{"compound": "Si at the (10-12)[1-210] symmetric tilt grain boundary in hcp Ru", "system": "substituting for Ru, 1.46 solute atoms per nm²", "method": "r²SCAN", "smallest distance between an silicon atom and any ruthenium atom [Å]": 2.50, "Si solute Bader net charge [e]": 0.51, "additional expansion perpendicular to the boundary plane vs. the clean boundary [Å]": -0.04}
{"compound": "Si substituting for Ru at the Σ3 (111)[1-10] symmetric tilt grain boundary in CsCl-type RuAl", "system": "6.49 solute atoms per nm²", "method": "r²SCAN", "smallest distance between an silicon atom and any ruthenium atom [Å]": 2.30, "smallest distance between an silicon atom and any aluminum atom [Å]": 2.62, "Si solute Bader net charge [e]": -0.58, "additional expansion perpendicular to the boundary plane vs. the clean boundary [Å]": 0.11}